First-principles data

## ZrGe2O6 (space group C2/c)
DFT-r2SCAN results
bulk modulus: 86 GPa

## HfPd3 (space group Pm-3m)
DFT-r2SCAN results
bulk modulus: 197 GPa

## La2RuIrGe4 (space group Amm2)
DFT-r2SCAN results
bulk modulus: 110 GPa

## wurtzite gallium antimonide
r²SCAN+rVV10 results
bulk modulus: 56 GPa
lab value: GaSb (F-43m): bulk modulus = 56.5 GPa

## Rh2CuSb (space group I4/mmm)
DFT-r2SCAN results
bulk modulus: 201 GPa

## BaIn2 (space group P63/mmc)
DFT-r2SCAN results
bulk modulus: 34 GPa

## LiGa (space group Fd-3m)
DFT-r2SCAN results
bulk modulus: 51 GPa

## dilead molybdate (space group C2/m)
DFT-r2SCAN results
bulk modulus: 35 GPa

## LaY2Au2Zn2Si4 (space group Immm)
DFT-r2SCAN results
bulk modulus: 101 GPa

## MgIn2SnO6 (space group R3)
DFT-r2SCAN results
bulk modulus: 164 GPa

## Gd6C3Cl5 (space group C2/m)
DFT-r2SCAN results
bulk modulus: 52 GPa

## VPt6Sb (space group P4/mmm)
DFT-r2SCAN results
bulk modulus: 218 GPa

## Ba6MgIn5 (space group Cmmm)
DFT-r2SCAN results
bulk modulus: 23 GPa

## Al2GeO4 (space group Ama2)
DFT-r2SCAN results
bulk modulus: 61 GPa

## CuCoF5 (space group C2/c)
r²SCAN+U results
bulk modulus: 36 GPa

## Mg2Pt3O8 (space group C2/m)
DFT-r2SCAN results
bulk modulus: 138 GPa

## La3Rh4Si4 (space group Immm)
DFT-r2SCAN results
bulk modulus: 127 GPa

## Ba2InGe (space group P21/m)
DFT-r2SCAN results
bulk modulus: 28 GPa

## CsYTe4 (space group P4/nbm)
r²SCAN+rVV10 results
bulk modulus: 31 GPa

## BaPdPtGa2 (space group P4/nmm)
DFT-r2SCAN results
bulk modulus: 86 GPa

## Ca4ZnCoSi4O14 (space group P-4)
r²SCAN+U results
bulk modulus: 98 GPa

## Cd3BeSe4 (space group P-43m)
r²SCAN+rVV10 results
bulk modulus: 60 GPa

## SrZn2GaSn (space group I4mm)
DFT-r2SCAN results
bulk modulus: 56 GPa

## MgCuIn (space group P-62m)
DFT-r2SCAN results
bulk modulus: 71 GPa

## Sr3LaAl8 (space group R3m)
DFT-r2SCAN results
bulk modulus: 56 GPa

## Sc3SiN (space group Cmcm)
DFT-r2SCAN results
bulk modulus: 115 GPa

## AlVO3 (space group P1)
r²SCAN+U results
bulk modulus: 167 GPa

## LiMg4V3O12 (space group I-42d)
DFT-r2SCAN results
bulk modulus: 116 GPa

## Mo2N3 (space group Cm)
DFT-r2SCAN results
bulk modulus: 258 GPa

## C2H4O2N2 (space group P21/c)
r²SCAN+rVV10 results
bulk modulus: 24 GPa

## Sc2NiP (space group P21/m)
DFT-r2SCAN results
bulk modulus: 113 GPa

## C13H21NO2 (space group P-1)
r²SCAN+rVV10 results
bulk modulus: 12 GPa